At the r2SCAN+rVV10 level, Tl3USn2S6 [C2/m] shows an E_hull of 5 meV atom⁻¹, a crystal binding energy relative to isolated atoms of 4.04 eV per atom, a D_calc of 6.68 g/cm^3 and an energy of formation including the spin-orbit interaction of -0.797 eV per atom.
At the r2SCAN meta-GGA level, Tb3DyN4 [Pm-3m] (remark: 4f levels left out) shows an E_hull of 1 meV atom⁻¹ and a D_calc of 9.72 g/cm^3.